First-principles data

Calculations on BaAu4Ga4 (I4/m) with r2SCAN yield a modulus of rigidity of 26 GPa and a Young's modulus (Y) of 69 GPa.
Calculations on a (10-1) slab of MnAu3Al (P21/m) with r2SCAN yield a surface energy γ of 1.0 J m⁻².
With r2SCAN+rVV10, we obtain for the (11-20) surface of ZnAlSbSe (R3m) a surface energy γ of 0.6 J m⁻².
With r2SCAN, we obtain for perovskite LaErO3 a max. principal κ_L (300 K, BTE, r2SCAN) of 2.29 W m-1 K-1.
Calculations on Bi3O3S (R-3) with r2SCAN yield a formation energy per atom of -0.9 eV atom⁻¹.
With r2SCAN+rVV10, we obtain for CaIn (I4/mmm) a maximum phonon frequency ω_max at the Gamma point (no NAC) of 205 cm^-1.
Calculations on Cd4BeS5 (I-4) with strained cells' levels (r2SCAN, without spin-orbit coupling) yield a hole deformation potential Ξ_h of 1.2 eV.
With r2SCAN+rVV10, we obtain for the (10-2) surface of BiScSe3 (P21/m) a surface energy γ of 0.5 J m⁻².
With Boltzmann equation in r2SCAN, we obtain for gold(III) phosphate (C2/c) a wave-like tunneling fraction of the lattice thermal conductivity at room temperature from the Boltzmann transport equation with r2SCAN of 1.59 %, an anisotropy factor κ_lat(max)/κ_lat(min) at room temperature from the BTE with the r2SCAN meta-GGA of 3.18, a r2SCAN BTE phonon thermal conductivity κ_ph in the direction of poorest heat conduction at room temperature of 5.49 W m-1 K-1, a mean phonon Γ/ω at room temperature (r2SCAN BTE) of 1.32 % and a mean phonon thermal conductivity at room temperature calculated with the r2SCAN functional of 11.9 W m-1 K-1.
Calculations on Ag2ZnSiSe2S2 (C2) with harmonic phonons in HSE06 (as a correction to r2SCAN's) yield a ⟨ω_ph⟩ (HSE06) of 185 cm^-1, a zero-point vibrational energy calculated with HSE06 of 34.3 meV/atom, a HSE06-calculated lowest vibrational frequency among modes that double the unit cell (negative for an unstable mode) of 30 cm^-1 and a phonon ω_max (HSE06) of 523 cm^-1.
Calculations on a (010) slab of Tb5BiTe5 (C2/m) with r2SCAN+rVV10 yield a surface energy γ of 0.6 J m⁻².
Calculations on Cd2Si2AsP3 (C2) with r2SCAN yield a calculated minimum direct energy gap of 1.53 eV.
Calculations on CdAlSbS (R3m) with r2SCAN yield an ion-clamped dielectric constant (r²SCAN) of 7.65.
Calculations on cadmium sulphide (P63mc) (temperature: 300) with Boltzmann equation in PET-MAD, on a structure that the potential relaxed and DFT didn't yield a relative coherence contribution to the lattice thermal conductivity at room temperature (BTE, machine-learned potential) of 0.43 %, a 4-phonon scattering normalised by total scattering for heat-transporting modes at room temperature (phonon Boltzmann equation, MLFF) of 34.9 %, a phonon mean-free-path at a normalised accumulated thermal conductivity of 0.5 at room temperature (Peierls–Boltzmann equation, ML interatomic potential) of 135.4 nm, a lattice thermal conductivity along the a axis at room temperature from the Boltzmann transport equation with a machine learning interatomic potential of 11.88 W m-1 K-1, a lattice thermal conductivity along the b axis at room temperature from the Boltzmann transport equation with a machine-learning potential of 11.88 W m-1 K-1 and a lattice thermal conductivity along the c axis at room temperature (BTE, MLIP) of 13.31 W m-1 K-1. In experiments on CdS (greenockite, P63mc), the thermal conductivity is 14 W/(m K) (in the basal plane). In experiments on CdS (wurtzite, P63mc), the thermal conductivity is 0.2 W/(cm K) (along c).
Calculations on ScNbP (Pnma) with r2SCAN yield a maximum phonon frequency ω_max at the Gamma point (no NAC) of 379 cm^-1, a lowest optical phonon frequency of 132 cm^-1 and a root mean square phonon frequency ω_rms of 249.4 cm^-1.
With r2SCAN, we obtain for Pt2InTe3 (P-3m1) a width of the hyperbolic energy window of 0.00 eV, a CIELAB chroma of 0.4, a CIE 1976 lightness (L*) of 79, a red–green coordinate a* of 0.00, a b* of 0.0 and a lowest principal plasma energy of 2.24 eV.